Simulation summary

DD-r2SCANH predicts that magnesite (magnesium carbonate) has a calculated band gap of 9.73 eV.
DD-RSH-CAM with spin-orbit coupling predicts that orthorhombic Zn2CdS3 (Cmc21) has a calculated band gap of 3.55 eV.
r2SCAN predicts that Ba7MnAl16O32 (P1) has a calculated band gap of 3.60 eV.
HSE06 predicts that monoclinic lithium metazirconate (Li2ZrO3) (C2/c) has a calculated band gap of 5.78 eV.